{"compound": "ZrB2", "space_group": "P6/mmm", "system": "dissolved Ta, rich limits set by the pure elements or spontaneous vacancies, ignoring other compounds", "method": "optB86b-vdW on r²SCAN geometries", "remark": "not checked against measurements; may not be converged with the cell's size; this route is in doubt", "equilibrium Ea for interstitial diffusion from the ground-state site, Zr-rich [eV]": 13.74, "equilibrium Ea for interstitial diffusion from the ground-state site, B-rich [eV]": 16.90}